Calculations on Cd5MgSe4Te2 (space group P3m1) (+1.6% [11-20] uniaxial strain, lateral dimensions fixed) with HSE06 yield a calculated smallest direct gap of 1.025 eV, a strain energy per atom of 1.368 meV/atom and a uniaxial normal stress (compression negative) of 1.057 GPa. With r2SCAN, we obtain for Ru3ZnSi2 (space group P4/mmm) a DOS within ~0.2 eV of EF of 0.601 states/eV per atom. With PET-OMat-S (machine-learned potential), we obtain for AgSbH6 (space group P4/mmm) (P4/mmm order with 33% unlike pairs) a relative energy vs. Fm-3m ordering of 91.54 meV/atom. With SG4, we obtain for Ga2SnGeO7 (space group Cm) (remark: doubtful) a harmonic mean of the directional hole effective masses of 3.139 m₀.